Calculated properties

At the DFT (r2SCAN) level, aluminium monotelluride (AlTe) [R3m] shows a G of 12 GPa and a Young's modulus of 29 GPa.

Measurements on Al2SiO5 (P-1) find a shear modulus of 96.6 GPa (kyanite, 298 K). Measurements on Al2SiO5 (sillimanite, Pnma) find a Young's modulus of 235.9 GPa. According to DFT (r2SCAN), kyanite (Al₂SiO₅) has a G of 134 GPa and a Young's modulus of 327 GPa.

According to r2SCAN+U, Mn3PdF8 [Cmmm] has a G of 26 GPa and a Young's modulus of 73 GPa.

At the r2SCAN+rVV10 level, KInSe₂ [I4/mcm] shows a G of 17 GPa and a Young's modulus of 42 GPa.

At the DFT (r2SCAN) level, Nb₄Ga₂C [Fd3̄m] shows a G of 110 GPa and a Young's modulus of 280 GPa.

According to DFT (r2SCAN), ZrIn [P4/mmm] has a G of 55 GPa and a Young's modulus of 140 GPa.

According to DFT (PBEsol), V3Co2Pd2Cu [P4/mmm] has a G of 80 GPa and a Young's modulus of 214 GPa.

At the r2SCAN+U level, Fe₃WO₆ [R3̄] shows a G of 40 GPa and a Young's modulus of 110 GPa.

According to DFT (r2SCAN), Co₂Be₂H [P4/mmm] has a G of 125 GPa and a Young's modulus of 311 GPa.

At the DFT (r2SCAN) level, LuMgFe4Si4 [P4/mmm] shows a G of 52 GPa and a Young's modulus of 136 GPa.

At the DFT (r2SCAN) level, NiSbAs [Cc] shows a G of 43 GPa and a Young's modulus of 107 GPa.

At the r2SCAN+D4 level, GeSb₂Po₂Te₂ [R3̄m] shows a G of 23 GPa and a Young's modulus of 55 GPa.

According to DFT (r2SCAN), Ru₂HfGe [Fm3̄m] has a G of 112 GPa and a Young's modulus of 290 GPa.

When SiC (phase not stated) is measured, the Young's modulus is 410 GPa (ceramic, sintered). When SiC (α, P63mc) is measured, the shear modulus is 191 GPa (polycrystal, dynamic resonance). According to r2SCAN+rVV10, 2H-carborundum has a G of 201 GPa and a Young's modulus of 467 GPa.

At the r2SCAN+D4 level, Ge3Sb4 [P-43m] shows a G of 22 GPa and a Young's modulus of 56 GPa.

At the DFT (r2SCAN) level, Sr₂CoRh [R3m] shows a G of 12 GPa and a Young's modulus of 32 GPa.